DFT results

Formula & Space group & Functional & Remark & Hole mass (harmonic mean over directions) [m_e] \\
\hline
Bi2Sb4O8Te & #2 & PBEsol & doubtful: two programs disagree under PBEsol & 0.740 \\